First-principles data

| Formula | Symmetry | Case | Method | Volume change [%] |
|---|---|---|---|---|
| AlAs₃B₂ | P6̄m2, hexagonal | at 2 gigapascals | PBE+D3(BJ) | -4.015 |
| GaInN₂ | P6₃mc, hexagonal | at 8 gigapascals | PBEsol | -4.639 |
| NOZr₂ | R3̄m, rhombohedral | at 5 gigapascals | PBEsol | -2.074 |
| Al₂HfO₆Sn | P4/mmm, tetragonal | at 6 gigapascals | PBE | -2.866 |
| hexagonal Cl₃La | P6₃/m, hexagonal | at 6 gigapascals | r2SCAN | -12.10 |
| Cd₂Te₃Zn | I4̄m2, tetragonal | at 4 gigapascals | PBEsol | -7.278 |
| AgP₂Ta | R3̄m, rhombohedral | at 10 gigapascals | PBEsol | -7.555 |
| AgCuSn | I4mm, tetragonal | at 16 gigapascals | r2SCAN | -11.96 |
| HfO₂Ti | R3̄m, rhombohedral | at 10 gigapascals | PBEsol | -3.912 |
| Co₃Cu₃NiZn | P6̄m2, hexagonal | at 6 gigapascals | PBEsol | -2.854 |
| Ga4Al3PAs6 | R3m | at 1.5 GPa | PBEsol | -1.957 |
| HfO₆Pb₂Ru | P4/mmm, tetragonal | at 6 gigapascals | PBE | -3.502 |
| B2NP | P-6m2 | at 2 GPa | PBE+D3(BJ) | -6.326 |
| Mg₃SSeTe | P3m1, trigonal | at 0.5 gigapascals | PBE | -1.133 |
| IrRu₆ | P3̄m1, trigonal | at 3 gigapascals | PBEsol | -0.825 |
| Al4Te2SeS | P3m1 | at 1 GPa | PBE+D3(BJ) | -3.180 |